First-principles data

crystal; space group; system; method; remark; result; expt.
InGaAsSb; P4/mmm; -; r2SCAN+rVV10; -; computed E_g 0.00 eV; -
tetragonal Ga2AuCuLa; No. 119; -; PET-OMAD-S (machine-learned potential); -; "shear modulus (VRH average) 16.39 GPa; aggregate Young's modulus Y (VRH) 46.30 GPa; elastic constant C11 115.2 GPa; elastic constant C12 64.15 GPa; elastic constant C13 77.85 GPa; elastic constant C33 132.9 GPa"; -
tetragonal BiZnCaSb; No. 139; +0.5% biaxial strain in the (100) plane; HSE06 hybrid DFT; -; average volume per atom 27.2 Å^3/atom; -
Na4Tl4As3P; P1; -; HSE06 hybrid DFT; -; computed E_g 0.00 eV; -
rhombohedral InAlMgSiO6; No. 146; -; r2SCAN+rVV10; -; harmonic mean of the directional hole effective masses 2.066 m0; -
ScYSe3; P21/m; on the lattice of ScBiSe3; HSE12; -; computed E_g 2.12 eV; -
monoclinic Y6As2SbBi3; No. 12; -4.5% uniaxial strain along [100]; r2SCAN meta-GGA; -; "near-Fermi-level density of states (DOS, window half-width ≈ 0.4 eV) 0.129 states/eV per atom; energy difference ΔE with respect to the unstrained lattice 27.34 meV per atom; uniaxial stress (tension positive) -6.915 GPa"; -
monoclinic Se2I; No. 12; -; PBEsol+D3; -; ΔE_f -0.16 eV atom⁻¹; -
tetragonal Al5Co4W; No. 123; -; DFT-LDA; -; "near-Fermi-level density of states (DOS, window half-width ≈ 0.2 eV) 0.584 states/eV per atom; maximum site-projected spin moment 0.000 μ_B"; -
MnFe3Pd3Ni; Pmm2; +2.4% biaxial strain in the (001) plane; DFT (PBEsol); -; net magnetic moment μ 1.73 Bohr magnetons per atom; -
monoclinic AlAgMgSe3; No. 8; Cm order with 57% unlike pairs; HSE06 hybrid DFT; -; "ρ 4.286 g/cm3; mean nearest-neighbour (NN) spacing 2.430 Å; unit cell dimension a 7.129 Å; lattice parameter b 12.53 Å; lattice parameter c 7.217 Å; angle β between the conventional lattice vectors a and c 107.8 degrees"; -
triclinic Zn3GeO4; No. 1; -; MS2; -; computed E_g 2.07 eV; -
cubic SnCuNi2; No. 216; -; LDA (VWN); -; "near-Fermi-level density of states (DOS, window half-width ≈ 0.2 eV) 0.551 states/eV per atom; ⟨v_F⟩ 6.211 10⁵ m/s"; -
cubic NbRb3Te4; No. 217; -; DFT (PBEsol); doubtful; "average ε_∞ 5.658; directionally averaged long-wavelength refractive index 2.379"; -
trigonal BiCdRbBr6; No. 149; -; WC; doubtful: it relaxed to a cell whose proportions differ from the given one's by over 8%; ΔE_f -1.32 eV atom⁻¹; -
tetragonal CuIr3Zr2Si4; No. 115; -; HSE06 hybrid DFT; -; average volume per atom 15.4 Å^3/atom; -
orthorhombic VUC2; No. 62; +2.25% uniaxial strain along [001]; r2SCAN meta-GGA; -; "near-Fermi-level density of states (DOS, window half-width ≈ 0.4 eV) 0.919 states/eV per atom; energy difference ΔE with respect to the unstrained lattice 6.556 meV per atom; uniaxial stress (tension positive) 8.048 GPa"; -
monoclinic C6H4S4; No. 14; at 6 GPa; HSE06+D3(BJ); -; m_e* 0.92 m0; -
rhombohedral Sn3CdSe4; No. 166; R3m order with 25% unlike pairs; r2SCAN meta-GGA; -; average volume per atom 26.2 Å^3/atom; -
monoclinic SnPTe3; No. 6; Pm order with 50% unlike pairs; r2SCAN meta-GGA; -; "ρ 5.621 g/cm3; mean nearest-neighbour (NN) spacing 2.756 Å"; SnPTe3 (phase not stated): density 6.18 g/cm³
rhombohedral Ag8SF6; No. 148; -; HSE06 hybrid DFT; -; computed E_g 1.13 eV; -
trigonal GaIn7Se4S4; No. 156; +1.5% uniaxial strain along [0001], other dimensions held; r2SCAN+D3(BJ); -; "harmonic mean of the directional hole effective masses 0.377 m0; energy difference ΔE with respect to the unstrained lattice 0.521 meV per atom; uniaxial stress (tension positive) 0.462 GPa"; -
orthorhombic PtRh2Mo; No. 25; -; DFT (PBEsol); -; average volume per atom 14.2 Å^3/atom; -
orthorhombic SnHf3O8; No. 65; -; DD-r2SCANH; -; computed E_g 4.42 eV; -